First-principles data

[r2SCAN] Bi2O2Te in I4/mmm, (103) surface, ending in O over Bi: surface formation energy = 0.44 J m-2
[r2SCAN with HSE06 band edges] defect chalcopyrite HgAl2Se4, Si on the Al site, 2c lattice site at (0, 0.5, 0.25) in reduced coordinates: donor level (+/0) above Ev = 2.39 eV, donor level (+/0) below Ec = 0.02 eV
[r2SCAN with HSE06 band edges] SrCaNF in R3m, vacancy on the Sr sublattice: ZPL (e⁻ capture at q = -1) = 1.67 eV, relaxation energy E_rel (electron capture, initial charge -1) = 0.66 eV, mean phonon energy of the q → q − 1 electron-capture transition with q = -1 = 40 meV, lower bound on the electron–phonon coupling strength (Huang–Rhys S) for electron capture at defect charge -1 = 16.3, classical barrier for electron capture by multiphonon emission at a center of charge -1 = 0.39 eV, PL peak position for radiative electron capture by the -1 charge state = 1.01 eV
[r2SCAN+U] Sc2CrF8(010) slab in C2/m, outermost layer 2 F, subsurface Sc2CrF4: directionally averaged tensile surface stress = 1.3 N/m
[r2SCAN with HSE06 band edges] Cs4Mg3H10 in Cmce, native Mg interstitial, equilibrated with the crystal's decomposition phases (remark: further charges may be stable): E_form at the VBM (q = +2) = -2.81 eV, E_form at the VBM (q = +1) = -0.20 eV, E_form at the VBM (q = 0) = 2.85 eV
[r2SCAN] Fe3GaGe2(10-10) slab in P6/mmm, outermost layer half a plane of FeGa, subsurface Ge: sphere-integrated magnetic moment of the topmost iron atoms = 2.62 Bohr magnetons
[HSE06] Al0.246Ga0.754P in F-43m, random alloy: separation between the VBM and the conduction-band edge close to wave vector (0.85, 0, 0) = 2.31 eV
[r2SCAN with HSE06 band edges] alpha-AlPO4, vacancy on the O sublattice, 6c site (0.12, 0.71, 0.27), most favorable growth conditions for this defect (remark: further charges may be stable): E_form at the VBM (q = +1) = -0.15 eV, E_form at the VBM (q = 0) = 1.54 eV
[r2SCAN] SrMgSi2P4 in I-4, (110) surface, ending in P over MgSi, from the bulk band edges: E_vac − E_VBM = 5.44 eV
[r2SCAN] K2PbCr2O8(01-12) slab in R-3m, outermost layer O, subsurface K: depth of empty surface states below the conduction band minimum = 0.10 eV, directionally averaged tensile surface stress = 0.6 N/m
[HSE06] AgCuAl2Te4 in I-4, (101) surface, ending in Ag over Te, from the bulk band edges: E_vac − E_CBM = 3.29 eV
[r2SCAN with HSE06 band edges] KNa2YSi6O15 in Imma, N on O's site, site 8h at 0 0.12 0.41 (remark: further charges may be stable): ZPL (e⁻ capture at q = 0) = 3.86 eV, relaxation energy E_rel (electron capture, initial charge 0) = 1.46 eV, mean phonon energy of the q → q − 1 electron-capture transition with q = 0 = 87 meV, lower bound on the electron–phonon coupling strength (Huang–Rhys S) for electron capture at defect charge 0 = 16.8, classical barrier for electron capture by multiphonon emission at a center of charge 0 = 0.99 eV, PL peak position for radiative electron capture by the 0 charge state = 2.40 eV
[r2SCAN+rVV10] NdTe3(010) slab in Cmcm, outermost layer 2 Te, subsurface Nd: WF = 5.08 eV
[r2SCAN] β-CoAl, dilute Ge impurity (remark: it replaces Al): enthalpy of dissolution per solute atom at saturation = 0.19 eV, volume difference relative to the pure host = 0.5 Å³ per solute atom
[r2SCAN with HSE06 band edges] InAl3N4 in Cm, N on In's site, in equilibrium with the phases into which the crystal would decompose: defect formation energy with EF halfway between the VBM and CBM = 5.99 eV
[r2SCAN] SrCu2Ga in R-3m, (10-11) surface, ending in Cu over Sr and, on the other side, ending in Ga over Cu: average surface energy of the two slab faces = 1.18 J m-2, average isotropic surface stress (positive = tensile) = 0.2 N/m
[r2SCAN] tetragonal perovskite SrRuO3 in I4/mcm, neutral vacancy on the Sr sublattice, strontium chemical potential at its upper limit: E_form = 6.16 eV
[r2SCAN with HSE06 band edges] CuAlS2 in P-4m2, Al-on-S antisite defect, growth conditions giving the lowest defect formation energy: defect formation energy with EF halfway between the VBM and CBM = 4.58 eV
[r2SCAN with HSE06 band edges] YSi3N5 in P212121, vacancy on the N sublattice, 4a (0.18, 0.7, 0.7) (remark: further charges may be stable): triple acceptor level (2-/3-) above Ev = 4.90 eV, triple acceptor level (2-/3-) below Ec = 0.24 eV
[r2SCAN+rVV10] HgSn2As2 in R-3m: calculated monolayer bandgap Eg = 0.00 eV
[r2SCAN with HSE06 band edges] Zn3GaAlSe6 in R3, vacancy on the Ga sublattice: unpaired electron number in the q = -2 state = 1, unpaired electron number in the q = -3 state = 0.00
[r2SCAN+rVV10 with HSE06 band edges] ordered Hg0.5Zn0.5Se in Pna21, vacancy on the Se sublattice, Wyck. 4a, frac. coords. 0.1 0.14 0.61, most defect-favoring growth limit (remark: further charges may be stable): E_form at the VBM (q = +2) = 0.52 eV, E_form at the VBM (q = 0) = 1.47 eV
[r2SCAN with HSE06 band edges] C40 MoSi2, vacancy on the Si sublattice, growth conditions giving the lowest defect formation energy (remark: further charges may be stable): defect formation energy with EF halfway between the VBM and CBM = -0.45 eV
[r2SCAN+rVV10] SrMg2As2(0001) slab in P-3m1, outermost layer Mg, subsurface As, from the bulk band edges: E_vac − E_VBM = 4.00 eV